Simulation summary

Calculations on Cu4CdHgSi2O8 in Pm, no. 6 with r²SCAN yield an energy of mixing from Cu2HgSiO4 and Cu2CdSiO4 in the Pmn21 structure of -2.242 meV/atom.